Simulation summary

Al substituting for Ru at the asymmetric 35.4° grain boundary (1 -4 1)/(-11 -4 5) (Σ27) in CsCl-type RuAl, lowest arrangement found, 1.77 antisite atoms per nm² / r2SCAN + Landauer transport (remark: this method missed its lab check on pure metals' clean boundaries) / specific resistance: 1.59 fΩ m² / mean electron reflection probability (incident from the (1 -4 1) grain): 67.4 % / mean electron reflection probability (incident from the (-11 -4 5) grain): 68.6 % / Landauer conductance per area: 0.4266 ×10¹⁵ S/m²
fcc-Rh(111)/N/fcc-Rh(111) with an interfacial N areal density of 12.4 nm⁻², listed from the bottom up, close-packed rows parallel, the two leads twinned / LAK + Landauer transport (remark: the same calculation in r2SCAN missed its lab check on sharp joins of pure metals; an idealized interface) / specific resistance: 0.876 fΩ m² / mean electron reflection probability: 66.0 % / Landauer conductance per area: 0.7536 ×10¹⁵ S/m²
the Σ7 (21-30)[0001] symmetric tilt grain boundary in hcp Ru / PBEsol + Landauer transport (remark: the same calculation in r2SCAN missed its lab check) / specific resistance: 0.580 fΩ m² / mean electron reflection probability: 45.8 % / Landauer conductance per area: 0.7896 ×10¹⁵ S/m²
the C11b MoSi2(110) / 11.3 C atoms per nm² / C11b MoSi2(110) junction, listed from the bottom up, close-packed rows parallel / PBEsol + Landauer transport (remark: the same calculation in r2SCAN missed its lab check on sharp joins of pure metals; an idealized interface; sensitive to the cell, as the crystal has few channels; a lower structure may exist) / specific resistance: 6.73 fΩ m² / mean electron reflection probability: 44.9 % / Landauer conductance per area: 0.06673 ×10¹⁵ S/m²
fcc Cu(111) / 4 atomic planes of W2N (fcc metal with ordered N in half of its octahedral holes)(001) / fcc Cu(111) junction, stacking sequence from the bottom, 10:3:10 surface-cell match, coherency strain at most 1.4%, relative azimuthal rotation of close-packed rows between neighbours 14° then 14°, twin relationship between the leads / r2SCAN + Landauer transport (remark: this method missed its lab check on sharp joins of pure metals; an idealized interface) / specific resistance: 2.09 fΩ m² / mean electron reflection probability: 69.9 % / Landauer conductance per area: 0.3349 ×10¹⁵ S/m²
Σ29 (423)[11-2] symmetric tilt grain boundary in fcc Au / LAK + Landauer transport (remark: the same calculation in r2SCAN missed its lab check) / specific resistance: 0.289 fΩ m² / mean electron reflection probability: 20.1 % / Landauer conductance per area: 0.6935 ×10¹⁵ S/m²
hcp Ru(0001) / B20 RhSi(001) junction, bottom-to-top order, 14:4 surface-cell match, maximum strain 0.5%, 9° twist between close-packed rows of successive crystals / LAK + Landauer transport (remark: the same calculation in r2SCAN missed its lab check on sharp joins of pure metals; an idealized interface; may not be converged; sensitive to the cell, as the crystal has few channels) / specific resistance: 24.3 fΩ m² / mean electron reflection probability (incident from the lower Ru): 98.0 % / mean electron reflection probability (incident from the upper RhSi): 64.8 % / Landauer conductance per area: 0.03344 ×10¹⁵ S/m²
the Si-terminated fluorite CoSi2(111) / 11.4 N atoms per nm² / Si-terminated fluorite CoSi2(111) junction, listed from the bottom up, close-packed rows parallel, the two leads twinned / r2SCAN + Landauer transport (remark: this method missed its lab check on sharp joins of pure metals; an idealized interface; a lower structure may exist) / specific resistance: 10.1 fΩ m² / mean electron reflection probability: 89.3 % / Landauer conductance per area: 0.08861 ×10¹⁵ S/m²
asymmetric 60° grain boundary (0 -1 3)/(3 -2 3) in D023 Al3Zr / r2SCAN + Landauer transport (remark: this method missed its lab check on pure metals' clean boundaries; a form of nearly equal energy has another resistance) / specific resistance: 2.32 fΩ m² / mean electron reflection probability (incident from the (0 -1 3) grain): 47.4 % / mean electron reflection probability (incident from the (3 -2 3) grain): 50.9 % / Landauer conductance per area: 0.2117 ×10¹⁵ S/m²
WSi2 (C11b) (321) twin boundary / PBEsol + Landauer transport (remark: the same calculation in r2SCAN missed its lab check on pure metals' clean boundaries; sensitive to the cell, as the crystal has few channels) / specific resistance: 24.0 fΩ m² / mean electron reflection probability: 77.2 % / Landauer conductance per area: 0.03216 ×10¹⁵ S/m²
Σ3 (11-1)/(-1-15)[1-10] asymmetric tilt grain boundary in rock-salt TaC / r2SCAN + Landauer transport (remark: this method missed its lab check on pure metals' clean boundaries; may not be converged) / specific resistance: 2.79 fΩ m² / mean electron reflection probability (incident from the (11-1) grain): 76.5 % / mean electron reflection probability (incident from the (-1-15) grain): 73.6 % / Landauer conductance per area: 0.2687 ×10¹⁵ S/m²
hcp Hf twin boundary with twin plane (32-51) / PBEsol+SOC + Landauer transport (remark: the same calculation in r2SCAN missed its lab check) / specific resistance: 2.03 fΩ m² / mean electron reflection probability: 50.8 % / Landauer conductance per area: 0.2500 ×10¹⁵ S/m²